rigid-ion Morse (force field) predicts that a (110) slab of TiSiO₄ (titanium orthosilicate) (I4₁md, #109) (8.8 Å film) has a surface energy of 1.54 J/m².

PET-OMAD-S (machine-learned potential) gives NaCl-type scandium monoantimonide(001) surface (11.8 Å film) a surface energy of 0.63 J/m².

LDA gives a (0001) slab of GaP (gallium monophosphide) (R3̄m, #166) (12.9 Å film) (remark: doubtful: it includes the strain energy of another functional's geometry) a surface energy of 1.64 J/m². As measured, GaP (zinc-blende, F-43m) has a surface energy of 1.9 J/m² ((110) face).

GGA-PBEsol gives TaSiC₂(112̄0) surface (P6₃mc, #186) (6.4 Å film) a surface energy of 2.05 J/m².

WC gives Sn₂GeSeTe₂(112̄0) surface (P3m1, #156) (8.7 Å film) (remark: doubtful: it includes the strain energy of another functional's geometry) a surface energy of 0.39 J/m².

PET-MAD-S 1.6+D3(BJ) (machine-learned potential) gives the (11-20) surface of CuPt-ordered InGaSb2 (R3m) (4.5 Å film) a surface energy of 0.52 J/m².

PBE+D3(BJ) gives In₂BPSb₂(112̄0) surface (P3m1, #156) (8.4 Å film) (remark: doubtful: it includes the strain energy of another functional's geometry) a surface energy of 0.48 J/m².

LDA gives TiGeSi(001) surface (C2/c, #15) (10.7 Å film) a surface energy of 2.02 J/m².

GGA-PBEsol gives a (101̄0) slab of CoAl (cobalt monoaluminide) (R3̄m, #166) (3.9 Å film) a surface energy of 1.95 J/m².

PET-OMat-S (machine-learned potential) predicts that the (11-20) surface of Pb4SnTe5 (R-3m) (6.8 Å film) has a surface energy of 0.40 J/m².

MACE-MPA-0 (machine-learned potential) gives the (001) surface of Mg3Ru2 (P4132) (5.2 Å film) a surface energy of 1.40 J/m².

GGA-PBE predicts that the (11-20) surface of CGeSi6 (P3m1) (3.7 Å film) has a surface energy of 0.62 J/m².

GGA-PBE gives the (010) surface of orthorhombic CaCl2 (Pnnm) (19.2 Å film) (remark: doubtful: it includes the strain energy of another functional's geometry) a surface energy of 0.24 J/m².

PET-OMat-S (machine-learned potential) gives PtNiGeSi(010) surface (P2₁/m, #11) (7.2 Å film) a surface energy of 1.29 J/m².

GGA-PBEsol gives Al₂GeSiO₇(010) surface (Cm, #8) (11.8 Å film) a surface energy of 1.75 J/m².

GGA-PBEsol gives the (0001) surface of hcp Pb (P63/mmc) (14.9 Å film) a surface energy of 0.45 J/m². As measured, Pb (Fm-3m) has a mean surface energy of 0.62 J/m² (high temperature, near melting point).